{"compound": "rhombohedral perovskite lanthanum aluminate", "system": "Co at the Al position, N↑ − N↓ equivalent to 1 μB at q = +1 and 0 μB at q = 0", "method": "r²SCAN", "remark": "such values missed their lab check", "emission bandwidth at 0 K for electron capture by a center of charge +1 [eV]": 0.48}